Calculated properties

[r²SCAN] Ca2SnO2S2 (space group C2/m), (20-1) surface, ending in Ca over O, from the bulk band edges: E_vac − E_CBM = 2.2 eV
[r²SCAN] Na3SbO3(310) surface (space group I-43m), Na (out of NaO) termination above Na (out of NaO), O (out of NaO), O (out of NaO), a half-occupied layer of Na2O2, Sb (out of NaSb), Na (out of NaO), O (out of NaO) and Sb, from the bulk band edges: E_vac − E_CBM = 0.8 eV
[HSE06] AgF(10-10) surface (space group P6_3/mmc), a half-occupied layer of F termination above Ag, from the bulk band edges: E_vac − E_CBM = 5.7 eV
[HSE06] SrAlO(BO3) (space group Pccn), (110) surface, O termination above O and Al, from the bulk band edges: E_vac − E_CBM = 2.2 eV
[r²SCAN+rVV10] C15H12CoN6O3(100) surface (space group P-1), N (out of CNH2) termination above N, C (out of C3NH), C, C, 2 C, H, C2NH (out of C3NH), C, C, NH, CH2 (out of CNH2) and H, from the bulk band edges: E_vac − E_CBM = 4.3 eV
[r²SCAN] Sr3ZnPtO6(10-11) surface (space group R-3c), Sr termination above O, from the bulk band edges: E_vac − E_CBM = 0.8 eV
[r²SCAN+rVV10] olivine-type Ca2SiSe4(110) surface, Se termination above Se, from the bulk band edges: E_vac − E_CBM = 3.7 eV
[HSE06] Ta2O5(001) surface (space group C2), O termination above Ta, from the bulk band edges: E_vac − E_CBM = 6.6 eV [measured: Ta2O5 (phase not stated): electron affinity = 3.3 eV]
[r²SCAN] IrSiTe(010) surface (space group P2_1/c), Si termination above Te, from the bulk band edges: E_vac − E_CBM = 4.4 eV
[HSE06] MgHg3Se4(210) surface (space group P-43m), Hg (out of MgHg) termination above a half-occupied layer of Se, a half-occupied layer of Hg and 2 Se, from the bulk band edges: E_vac − E_CBM = 5.1 eV
[r²SCAN] NaLa2OsO6(11-3) surface (space group P2_1/c), O termination above 2 O, from the bulk band edges: E_vac − E_CBM = 3.3 eV
[r²SCAN+rVV10] BaSeF (space group C2/m), (110) surface, ending in Ba over F, from the bulk band edges: E_vac − E_CBM = 1.9 eV
[HSE06] normal spinel MgIn2S4(110) surface, a half-occupied layer of S termination above a half-occupied layer of In, a half-occupied layer of S and MgInS2, from the bulk band edges: E_vac − E_CBM = 4.5 eV
[HSE06] Ta4Rh5Sb5 (space group I-4), (312) surface, ending in Sb (out of RhSb) over Ta2Rh3Sb (out of Ta4Rh4Sb4) and RhSb, from the bulk band edges: E_vac − E_CBM = 3.3 eV
[HSE06] Lu2TiO5 (space group Pnma), (210) surface, ending in 4 O over O, from the bulk band edges: E_vac − E_CBM = 2.3 eV
[r²SCAN+rVV10] CdGa4Sb4Se(11-20) surface (space group R3m), CdGa4Sb4Se termination above CdGa4Sb4Se, from the bulk band edges: E_vac − E_CBM = 4.3 eV
[r²SCAN] BaSnF6 (space group R-3), (11-20) surface, ending in F over F, F and BaSn, from the bulk band edges: E_vac − E_CBM = 3.6 eV
[HSE06] In3GaO6(110) surface (space group Ia-3), InO2 termination above Ga2O2, from the bulk band edges: E_vac − E_CBM = 4.6 eV
[HSE06] Sr2CoTaO6(100) surface (space group Fm-3m), CoTaO4 termination above Sr2O2, from the bulk band edges: E_vac − E_CBM = 3.1 eV
[HSE06] CuMnCrO4(011) surface (space group Imma), Cu termination above 3 O, from the bulk band edges: E_vac − E_CBM = 6.0 eV
[r²SCAN+U] MgFeCrO4(110) surface (space group Imma), a half-occupied layer of Mg termination above 2 O, from the bulk band edges: E_vac − E_CBM = 3.5 eV
[HSE06] CaBi2F12(001) surface (space group P-1), F termination above F and BiF, from the bulk band edges: E_vac − E_CBM = 7.3 eV
[r²SCAN+U] Ba2Ni3O8(110) surface (space group C2/m), O termination above O and Ba, from the bulk band edges: E_vac − E_CBM = 3.2 eV
[r²SCAN+U] BaCrF5(110) surface (space group P2_12_12_1), a half-occupied layer of F termination above a half-occupied layer of F and F, from the bulk band edges: E_vac − E_CBM = 3.2 eV
[r²SCAN] Li2CuO2(011) surface (space group Immm), Li termination above O, from the bulk band edges: E_vac − E_CBM = 2.0 eV
[r²SCAN] Mg14CdZnO16(010) surface (space group Pmmm), Mg4O4 termination above Mg3ZnO4, from the bulk band edges: E_vac − E_CBM = 0.8 eV
[r²SCAN] RbZn2(HPO4)(PO4) (space group P-1), (010) surface, ending in O over ZnO, from the bulk band edges: E_vac − E_CBM = 2.2 eV
[r²SCAN+U] Sr2CoWO6 (space group P21/c), (001) surface, ending in 2 O over CoW, from the bulk band edges: E_vac − E_CBM = 3.2 eV
[HSE06] Ba3Rh(CN)3 (space group P63/m), (0001) surface, ending in Ba3Rh(CN)3 over Ba3Rh(CN)3, from the bulk band edges: E_vac − E_CBM = 1.5 eV
[HSE06] Lu3AlO6(10-11) surface (space group R-3), a half-occupied layer of Lu termination above O, from the bulk band edges: E_vac − E_CBM = -0.1 eV
[r²SCAN] Ho2Cu(SO4)2(TeO3)2(010) surface (space group P-1), O termination above O and Te, from the bulk band edges (remark: 4f levels left out): E_vac − E_CBM = 5.2 eV
[r²SCAN] spinel MnCr2S4 (space group Fd-3m), (100) surface, ending in half a plane of Mn over 2 S, from the bulk band edges: E_vac − E_CBM = 4.9 eV